Computed values

Task: estimate the r2SCAN+rVV10 result for the reaction C2H5* → H* + C2H4(g) (β-hydride elimination; the group's β H atom goes to a surface Ga atom that is two bonds from its site) at two neighbouring top atoms (Ga-C2H5 and Ga-H) on otherwise H-covered GaN(0001) (H on three top atoms in four, 1.05 nm² cell).
Answer: d(H–Ga) at the TS (bond formed) 1.59 angstrom, TS bond length of the C–H bond that is cleaved 1.94 angstrom, TS bond length of the shorter of the two Ga–C bonds that are cleaved 2.19 angstrom, TS bond length of the longer of the two Ga–C bonds that are cleaved 3.04 angstrom and lower bound on the imaginary frequency of the transition state 281 cm^-1